Calculated properties

Compound & Space group & Case & Theory & γ (relative to bulk and molecular H2) [J/m2] \\
\hline
zinc blende SiGe & F-43m, cubic & (110) surface plane, 15.8 Å film, hydrogen-capped & DFT-PBE & 0.230 \\
hexagonal-diamond Ge & - & (0001) surface plane, 6.6 Å film, hydrogen-capped & PET-OMAD-S (machine-learned potential) & 0.265 \\